Task: estimate the r²SCAN result for Ag<sub>2</sub>Ca<sub>3</sub>P<sub>4</sub>Zn<sub>2</sub> (P-3m1, #164).
Answer: volume 20 Å³ per atom

Task: estimate the r²SCAN+U result for BaCoTeO6 (P312).
Answer: shear modulus 46 GPa and Young's modulus 120 GPa